Computed values

| Compound | System | Theory | Wiberg bond order of the Mo–NH3 bond | Mo–hydroxido Wiberg BO | Smallest Mo–O(water) Wiberg bond index (WBI) | Largest Mo–O(water) Wiberg bond index |
|---|---|---|---|---|---|---|
| [Mo(NH3)(OH)(H2O)4]²⁺ in aqueous solution | S = 3/2 state in an octahedral environment | ωB97M-V/SMD//B3LYP-D4 with no outer waters | 0.43 | 0.70 | 0.27 | 0.35 |